Calculated properties

## clean Ir(111), C atom (bonded to O and Co, and to Ir of the surface; one of 4 alike) of intact adsorbed dicobalt hexacarbonyl tert-butylacetylene, coverage 0.63 per nm²
r²SCAN ΔSCF on r²SCAN+rVV10 geometries results
remark: its lab check passed, but had no case like this; partly dissociated, with a bond stretched by over 18%; at best metastable, as a reacted form is lower
C 1s binding energy (referenced to the Fermi level, calibrated to one measured line): 285.63 eV

## C_O close to the interface of the a-SiO2/a-InGaZnO4 heterostructure, model no. 2, 6.6 Å into the amorphous InGaZnO4 from interface 1
TASK results
remark: one site in one model; shallow levels aren't counted; includes a wider rearrangement of the stack
lowest-formation-energy charge state with the Fermi level at the valence band edge of amorphous InGaZnO4: 6 e

## formation of Cl⁻ and neutral MoCl4(thf) by DEA to MoCl5(thf) in the gas phase, thf: tetrahydrofuran
ωB97M-V//ωB97X-D3(BJ) results
remark: not checked against measurements
thermochemical threshold E_th(0 K): -1.98 eV

## gas-phase conversion of V(N(CH3)2)4 to V(N(CH3)2)3(SiH3) by SiH4 with elimination of HN(CH3)2
PBE0-D3(BJ)//ωB97X-D3(BJ) results
remark: not checked against measurements
enthalpy of the doublet transition state relative to the separated reactants at 298 K: 115.4 kJ/mol